Simulation summary

Q: What does r2SCAN on HSE06 geometries give for Mg on Hf's site next to Si on Hf's site in HfO2 (Pca21) (charge -3, spin 1/2, about C1 symmetry, nucleus: Si with 3 O at 1.67 to 1.70 Å, part of the defect and with the most spin) (remark: the electron may be partly the host's own)?
A: The ∫(ρ↑ − ρ↓) dV over the atom's Voronoi cell is 0.607 electrons.

Q: What does PBEsol on HSE06 geometries give for F on C's site next to Sc on Si's site in 4H-SiC (P63mc) (4H polytype, charge -1, spin 1/2, on the hexagonal site of Si and the quasi-cubic site of C, about Cs symmetry, nucleus: Si with 3 C at 1.87 to 1.94 Å, 2.84 Å from the atom with the most spin, mean of 2 alike)?
A: The ∫(ρ↑ − ρ↓) dV over the atom's Voronoi cell is 0.173 electrons.

Q: What does DD-PBE0 on HSE06 geometries give for S_O in ordered Hf0.5Zr0.5O2 (Pc) (polar orthorhombic phase, Hf and Zr in alternate (001) planes, charge -1, spin 1/2, on the O site with 1 Hf and 2 Zr at a mean 2.11 Å, about C1 symmetry, nucleus: Hf with 7 O at 2.06 to 2.24 Å, 3.29 Å from the atom with the most spin)?
A: The ∫(ρ↑ − ρ↓) dV over the atom's Voronoi cell is 0.024 electrons.

Task: estimate the r2SCAN on HSE06 geometries result for the Zr_Al–Ga_Al complex in wurtzite AlN (P6_3mc) (charge 0, spin 1/2, about Cs symmetry, nucleus: Zr with 5 N at 2.06 to 2.72 Å, part of the defect and with the most spin).
Answer: ∫(ρ↑ − ρ↓) dV over the atom's Voronoi cell 0.588 electrons

Task: estimate the PBEsol on HSE06 geometries result for Os_Zr in monoclinic ZrO2 (P2_1/c) (charge -3, spin 1/2, about C1 symmetry, nucleus: Os with 4 O at 1.97 to 2.09 Å and 1 Zr at 2.64 Å, part of the defect and with the most spin) (remark: this charge is never the stable one).
Answer: ∫(ρ↑ − ρ↓) dV over the atom's Voronoi cell 0.820 electrons

Task: estimate the r2SCAN on HSE06 geometries result for Hg_Si in α-quartz SiO2 (P3_221) (charge -1, spin 1/2, about C2 symmetry, nucleus: Si with 4 O at 1.59 to 1.63 Å, 3.21 Å from the atom with the most spin, mean of 2 alike).
Answer: ∫(ρ↑ − ρ↓) dV over the atom's Voronoi cell 0.001 electrons

Q: What does r2SCAN on HSE06 geometries give for the Te_As–As_Ga complex in zinc-blende GaAs (F-43m) (charge 0, spin 1/2, about C3v symmetry, nucleus: Te with 3 Ga at 2.63 Å, part of the defect, 3.43 Å from the atom with the most spin)?
A: The ∫(ρ↑ − ρ↓) dV over the atom's Voronoi cell is 0.022 electrons.

Task: estimate the PBEsol on HSE06 geometries result for the Ge_Si–Au_Si complex in diamond cubic Si (charge +1, spin 1, about Cs symmetry, nucleus: Si with 4 Si at 2.35 to 2.36 Å, 5.95 Å from the atom with the most spin, mean of 2 alike) (remark: the ground state is unsure).
Answer: ∫(ρ↑ − ρ↓) dV over the atom's Voronoi cell 0.034 electrons

Q: What does r2SCAN on HSE06 geometries give for Zr on La's site next to interstitial O in hexagonal La2O3 (P-3m1) (charge 0, spin 1/2, about Cs symmetry, nucleus: La with 7 O at 2.33 to 2.91 Å, 5.29 Å from the atom with the most spin) (remark: this charge is never the stable one)?
A: The ∫(ρ↑ − ρ↓) dV over the atom's Voronoi cell is 0.000 electrons.

Task: estimate the DD-PBE0 on HSE06 geometries result for the V_Ge–Ga_Ge complex in diamond-cubic Ge (at the measured lattice, charge 0, spin 1/2, about Cs symmetry, nucleus: Ge with 4 Ge at 2.45 to 2.48 Å, 2.48 Å from the atom with the most spin, mean of 2 alike) (remark: sensitive to the k-mesh).
Answer: ∫(ρ↑ − ρ↓) dV over the atom's Voronoi cell 0.045 electrons

Task: estimate the HSE06 result for Tc_Ti in rutile (TiO2) (charge -1, spin 1, about D2h symmetry, nucleus: Ti with 6 O at 1.92 to 1.98 Å, 3.6 Å from the atom with the most spin, mean of 4 alike).
Answer: ∫(ρ↑ − ρ↓) dV over the atom's Voronoi cell 0.003 electrons and d-orbital spin population in the atom's PAW sphere 0.003 electrons

Q: What does DD-PBE0 on HSE06 geometries give for the Sc_Ga–Mn_Ga complex in alpha-GaN (charge +2, spin 1, about Cs symmetry, nucleus: Mn with 4 N at 1.78 to 1.81 Å, part of the defect and with the most spin)?
A: The ∫(ρ↑ − ρ↓) dV over the atom's Voronoi cell is 2.050 electrons.

Task: estimate the r2SCAN on HSE06 geometries result for the S_C–Mg_C complex in diamond (C) (charge -1, spin 1/2, about Cs symmetry, nucleus: C with 4 C at 1.53 to 1.55 Å, 2.52 Å from the atom with the most spin, mean of 2 alike) (remark: this charge is never the stable one; probably depends on the cell's size).
Answer: ∫(ρ↑ − ρ↓) dV over the atom's Voronoi cell 0.017 electrons

Q: What does DD-PBE0 on HSE06 geometries give for In_P in zinc-blende InP (F-43m) (charge -1, spin 1/2, about Cs symmetry, nucleus: P with 4 In at 2.54 to 2.61 Å, 4.14 Å from the atom with the most spin, mean of 2 alike)?
A: The ∫(ρ↑ − ρ↓) dV over the atom's Voronoi cell is 0.045 electrons.

Q: What does r2SCAN on HSE06 geometries give for Si on Hf's site next to Y on Hf's site in HfSiO4 (I41/amd) (charge 0, spin 1/2, about Cs symmetry, nucleus: O with 1 Si at 1.61 Å and 2 Hf at 2.12 to 2.27 Å, 2.7 Å from the atom with the most spin, mean of 2 alike) (remark: a lower, rearranged state exists)?
A: The ∫(ρ↑ − ρ↓) dV over the atom's Voronoi cell is 0.036 electrons.